Computed values

Ni3In2Se2 in R-3m, no. 166 by PET-OMat-S (machine-learned potential) → heat of formation -0.3 eV atom⁻¹
CaCrIrGe2 in I-4m2, no. 119 by SevenNet-l3i5 (machine-learned potential) → heat of formation -0.4 eV atom⁻¹
diphosphorus trisulfide in P2_1/c, no. 14 by rev-vdW-DF2 → heat of formation -0.2 eV atom⁻¹; vs observed: P2S3 (phase not stated): formation enthalpy -19.2 kcal/mol (298 K)
PtAg6 in I4/mmm, no. 139 by AM05 (remark: doubtful: it includes the strain energy of another functional's geometry) → heat of formation 0.0 eV atom⁻¹